{"formula": "gas-phase reaction RuO4 + Si(CH3)(OSiH3)3 → RuO3(OSi(OSiH3)3)(CH3)", "case": "second reactant: a molecular model of a methyl; surface modeled: a low-k organosilicate", "xc": "PW6B95-D3(BJ)//ωB97X-D3(BJ)", "remark": "not checked against measurements; spin-contaminated", "activation enthalpy at 298 K (from separated reactants, singlet path) [kJ/mol]": 222.0}
{"formula": "gas-phase oxidative addition RhCp(CO) + CH3OH → RhH(CH3O)Cp(CO)", "xc": "r2SCAN-D4//ωB97X-D3(BJ)", "remark": "the same calculation in ωB97M-V missed its lab check on activation energies", "activation enthalpy at 298 K (from separated reactants, singlet path) [kJ/mol]": -28.3}
{"formula": "the gas-phase oxidative addition Rh(CH2CHCH2)(CO) + CH3CH2I → Rh(CH2CHCH2)(C2H5)I(CO)", "xc": "ωB97M-V//ωB97X-D3(BJ)", "remark": "this method missed its lab check on activation energies; backside and radical paths weren't searched", "activation enthalpy at 298 K (from separated reactants, singlet path) [kJ/mol]": -30.0}
{"formula": "the gas-phase abstraction TiCpCl3 + SiH3 → TiCpCl2 + SiH3Cl", "xc": "ωB97M-V//ωB97X-D3(BJ)", "remark": "this method missed its lab check on activation energies", "activation enthalpy at 298 K (from separated reactants, doublet path) [kJ/mol]": 2.0}
{"formula": "gas-phase reaction Si(CH3)3(OH) → Si(CH2)(CH3)2 + H2O", "xc": "ωB97M(2)//PBE0-D3(BJ)", "remark": "the same calculation in ωB97M-V missed its lab check on main-group barriers; the saddle lies below the separated products", "activation enthalpy at 298 K (one step) [kJ/mol]": 302.7}
{"formula": "gas-phase reaction HfCp2Cl2 + Si(OH)3(Si(OH)3) → Hf(Si(OH)3)Cp2Cl + SiCl(OH)3", "case": "second reactant: a molecular model of an oxygen vacancy, which is an Si-Si bond; surface modeled: silica", "xc": "ωB97M-V//ωB97X-D3(BJ)", "remark": "not checked against measurements; another of the model's groups binds in the highest saddle, which may lie too low", "activation enthalpy at 298 K (from separated reactants, singlet path) [kJ/mol]": 97.2}
{"formula": "gas-phase abstraction Ru(CH2CHCHCH2)(PhEt) + Cl → Ru(cyclo[C(CHCH3)CHCHCHCHCH])(CH2CHCHCH2) + HCl", "case": "PhEt: ethylbenzene", "xc": "ωB97M-V//ωB97X-D3(BJ)", "remark": "this method missed its lab check on activation energies", "activation enthalpy at 298 K (from separated reactants, doublet path) [kJ/mol]": -52.7}
{"formula": "gas-phase reaction In(NMe2)3 + H2S → In(NMe2)2(SH) + HNMe2", "xc": "PBE0-D3(BJ)//ωB97M-V", "remark": "not checked against measurements; the reactants first form a complex; the barrier from the reactants' complex may be much higher", "activation enthalpy at 298 K (one step, from separated reactants) [kJ/mol]": -42.4}
{"formula": "gas-phase reaction Te(NiPr2)2 → TeH(NiPr2) + iPrN=CMe2", "xc": "CCSD(T)//PBE0-D3(BJ)", "remark": "not checked against measurements", "activation enthalpy at 298 K (one step) [kJ/mol]": 171.3}
{"formula": "gas-phase reaction RuCl3 + SiH4 → RuHCl2 + SiH3Cl", "xc": "ωB97M-V//PBE0-D3(BJ)", "remark": "not checked against measurements; unsure, as CCSD(T) disagrees; the reactants first form a complex; oxidative addition wasn't searched", "activation enthalpy at 298 K (one step, from separated reactants) [kJ/mol]": -14.5, "Gibbs energy of activation at 298 K and 1 bar (one step, from separated reactants) [kJ/mol]": 28, "Gibbs energy of activation at 500 K and 1 bar (one step, from separated reactants) [kJ/mol]": 57, "Gibbs energy of activation at 700 K and 1 bar (one step, from separated reactants) [kJ/mol]": 86}
{"formula": "gas-phase reaction Cd(NEtMe)2 → Cd(NHMe)(NEtMe) + C2H4", "xc": "CCSD(T)//PBE0-D3(BJ)", "remark": "not checked against measurements; a lower saddle may have been missed", "activation enthalpy at 298 K (one step) [kJ/mol]": 247.7}
{"formula": "gas-phase reaction SnH3(NiPr2) → SnH2 + HNiPr2", "xc": "CCSD(T)//PBE0-D3(BJ)", "remark": "not checked against measurements", "activation enthalpy at 298 K (one step) [kJ/mol]": 175.6}
{"formula": "gas-phase reaction Al(iPr-amd)(C2H5)2 → AlH(iPr-amd)(C2H5) + C2H4", "case": "iPr-amd: N,N'-diisopropylacetamidinate", "xc": "ωB97M(2)//PBE0-D3(BJ)", "remark": "the same calculation in ωB97M-V missed its lab check on main-group barriers", "activation enthalpy at 298 K (one step) [kJ/mol]": 217.1}
{"formula": "gas-phase reaction SnCl3(StBu) → SnCl3(SH) + Me2C=CH2", "xc": "ωB97M-V//PBE0-D3(BJ)", "remark": "not checked against measurements", "activation enthalpy at 298 K (one step) [kJ/mol]": 175.0, "Gibbs energy of activation at 298 K and 1 bar (one step) [kJ/mol]": 169, "Gibbs energy of activation at 500 K and 1 bar (one step) [kJ/mol]": 166, "Gibbs energy of activation at 700 K and 1 bar (one step) [kJ/mol]": 163}
{"formula": "gas-phase reaction Ir(acac)(cod) → Ir(CH3)(cod) + CH3C(O)CHCO", "case": "acac: acetylacetonate, cod: 1,5-cyclooctadiene", "xc": "r2SCAN-D4//PBE0-D3(BJ)", "remark": "the same calculation in ωB97M-V missed its lab check on main-group barriers; the saddle lies below the separated products; a bond opens before this saddle, over an unknown barrier", "activation enthalpy at 298 K (one step) [kJ/mol]": 158.3}
{"formula": "gas-phase reaction V(NtBu)(NMe2)3 → V(NtBu)H(NMe2)2 + MeN=CH2", "xc": "PBE0-D3(BJ)", "remark": "not checked against measurements", "activation enthalpy at 298 K (one step) [kJ/mol]": 195.3, "activation entropy at 298 K and 1 bar (one step) [J/(mol K)]": -16}